Si0.67La0.14Sr0.14Sc0.05O1.24N0.35 glass | HSE (remark: a learned potential made the glass) | calculated bandgap with tail states 4.494 eV